DFT results

Formula & Case & Method & Remark & Thermodynamic threshold energy at 0 K [eV] \\
\hline
the gas-phase dissociative ionization e⁻ + Si2HCl5 → SiHCl2SiCl2 + Cl⁺ + 2 e⁻ & parent molecule: pentachlorodisilane & PBE0-D3(BJ)//ωB97X-D3(BJ) & not checked against measurements & 17.45 \\
gas-phase ion-pair formation e⁻ + Rh(MeCp)(cod) → Rh(cod)⁺ + MeCp⁻ + e⁻ & cod: 1,5-cyclooctadiene & PBE0-D3(BJ)//ωB97X-D3(BJ) & not checked against measurements & 8.20 \\
the gas-phase dissociative ionization e⁻ + Sn(SH)2 → Sn(SH) + SH⁺ + 2 e⁻ & - & CCSD(T)//ωB97X-D3(BJ) & not checked against measurements & 13.43 \\
the gas-phase dissociative electron attachment e⁻ + ZrHCl → ZrH + Cl⁻ & - & ωB97M-V//ωB97X-D3(BJ) & not checked against measurements; a ground state's spin is unsure & 1.68 \\
dipolar dissociation (DD) channel e⁻ + HfO(OH) → [OH]⁻ + [HfO]⁺ + e⁻ (gas phase) & - & B2GP-PLYP-D3(BJ)//ωB97X-D3(BJ) & not checked against measurements & 10.73 \\
I atom elimination from CFBrI upon gas-phase electron capture to leave the CFBr⁻ anion & - & PBE0-D3(BJ)//ωB97X-D3(BJ) & not checked against measurements & 0.16 \\
dipolar dissociation (DD) channel e⁻ + CF$_{3}$COOH → [OH]⁻ + [CF$_{3}$CO]⁺ + e⁻ (gas phase) & parent molecule: trifluoroacetic acid & CCSD(T)//ωB97X-D3(BJ) & not checked against measurements & 11.41 \\
the gas-phase ion-pair formation e⁻ + AlMe2(OiPr) → AlMe(OiPr)⁺ + CH3⁻ + e⁻ & - & ωB97M-V//ωB97X-D3(BJ) & not checked against measurements & 9.71 \\
the gas-phase dissociative ionization e⁻ + SnCl2(NH2)2 → SnCl2(NH2)⁺ + NH2 + 2 e⁻ & - & ωB97M-V//ωB97X-D3(BJ) & not checked against measurements & 11.04 \\
gas-phase ion-pair formation e⁻ + SiMe2(OMe) → SiMe2⁺ + OCH3⁻ + e⁻ & - & r2SCAN-D4//ωB97X-D3(BJ) & not checked against measurements & 9.94 \\
electron-impact cracking of SiCl$_{2}$(AsH$_{3}$) gas to SiCl(AsH$_{3}$)⁺ + Cl + 2e⁻ & - & CCSD(T)//ωB97X-D3(BJ) & not checked against measurements & 10.71 \\
the gas-phase dissociative electron attachment e⁻ + Si(vinyl)Cl2 → Si(vinyl)Cl⁻ + Cl & - & r2SCAN-D4//ωB97X-D3(BJ) & not checked against measurements & 2.18 \\
the gas-phase dissociative ionization e⁻ + GaCl2 → GaCl⁺ + Cl + 2 e⁻ & - & CCSD(T)//ωB97X-D3(BJ) & not checked against measurements & 11.89 \\
the gas-phase dissociative electron attachment e⁻ + SnHMe2 → SnHMe + CH3⁻ & - & ωB97M-V//ωB97X-D3(BJ) & not checked against measurements & 1.67 \\
gas-phase dissociative ionization e⁻ + BMe2(OEt) → BMe2 + OEt⁺ (rearranged) + 2 e⁻ & - & PBE0-D3(BJ)//ωB97X-D3(BJ) & not checked against measurements & 11.97 \\
the gas-phase ion-pair formation e⁻ + BH(NEt2) → BH⁻ + NEt2⁺ (rearranged) + e⁻ & - & ωB97M-V//ωB97X-D3(BJ) & not checked against measurements & 9.47 \\
the gas-phase dissociative ionization e⁻ + Ru(Me-amd)(CO)2 → Ru(Me-amd)(CO)⁺ + CO + 2 e⁻ & Me-amd: N,N'-dimethylacetamidinato & r2SCAN-D4//ωB97X-D3(BJ) & not checked against measurements & 9.03 \\
the gas-phase dissociative ionization e⁻ + PPhCl2 → PCl2 + Ph⁺ + 2 e⁻ & - & PBE0-D3(BJ)//ωB97X-D3(BJ) & not checked against measurements & 11.55 \\
dissociative (e,2e) reaction of gas-phase MoO$_{3}$ leading to neutral MoO$_{2}$ and the O⁺ ion & - & ωB97M-V//ωB97X-D3(BJ) & not checked against measurements & 19.49 \\
gas-phase dissociative ionization e⁻ + BCl2(OSiMe3) → BCl2⁺ + OSiMe3 + 2 e⁻ & - & PBE0-D3(BJ)//ωB97X-D3(BJ) & not checked against measurements & 13.74 \\
e + Sc(OH) → Sc+ + OH- + e (ion-pair production, gas phase) & - & PBE0-D3(BJ)//ωB97X-D3(BJ) & not checked against measurements & 9.63 \\
the gas-phase ion-pair formation e⁻ + Mo(CO)(NH3) → Mo(NH3)⁻ + CO⁺ + e⁻ & - & r2SCAN-D4//ωB97X-D3(BJ) & not checked against measurements & 15.14 \\
gas-phase dissociative electron attachment e⁻ + La(tBu)Cl2 → La(tBu)Cl + Cl⁻ & - & B2GP-PLYP-D3(BJ)//ωB97X-D3(BJ) & not checked against measurements & 1.87 \\
gas-phase dissociative ionization e⁻ + Te(NH2)(NEtMe) → Te(NH2)⁺ + NEtMe + 2 e⁻ & - & CCSD(T)//ωB97X-D3(BJ) & not checked against measurements; a ground state's spin is unsure & 10.05 \\
reaction SnCl$_{2}$Br$_{2}$(g) + e⁻ → SnClBr$_{2}$(g) + Cl⁻(g) & - & PBE0-D3(BJ)//ωB97X-D3(BJ) & not checked against measurements & -0.10 \\
gas-phase DEA channel GeH$_{3}$(SiH$_{3}$) + e⁻ → GeH$_{3}$ + SiH$_{3}$⁻ & - & B2GP-PLYP-D3(BJ)//ωB97X-D3(BJ) & not checked against measurements & 1.87 \\
electron-impact fragmentation of GaCl(PH$_{3}$) gas into the anion GaCl⁻ and the cation PH$_{3}$⁺ & - & r2SCAN-D4//ωB97X-D3(BJ) & not checked against measurements & 9.51 \\
gas-phase electron-impact dissociative ionization AgCl(CO) + e⁻ → CO⁺ + AgCl + 2e⁻ & - & ωB97M-V//ωB97X-D3(BJ) & not checked against measurements & 15.19 \\
gas-phase ion-pair formation e⁻ + Co(tmeda) → Co⁻ + tmeda⁺ + e⁻ & tmeda: tetramethylethylenediamine & B2GP-PLYP-D3(BJ)//ωB97X-D3(BJ) & not checked against measurements; a ground state's spin is unsure; an electronic state is unsure & 6.74 \\
the gas-phase dissociative ionization e⁻ + GeCl3(OEt) → GeCl3⁺ + OEt + 2 e⁻ & - & r2SCAN-D4//ωB97X-D3(BJ) & not checked against measurements; a structure keeps a stray imaginary mode & 11.95 \\
gas-phase dissociative ionization e⁻ + YMe3 → YMe2 + CH3⁺ + 2 e⁻ & - & PBE0-D3(BJ)//ωB97X-D3(BJ) & not checked against measurements & 12.68 \\
gas-phase ion-pair formation e⁻ + MgCl(OEt) → Mg(OEt)⁺ + Cl⁻ + e⁻ & - & CCSD(T)//ωB97X-D3(BJ) & not checked against measurements & 8.56 \\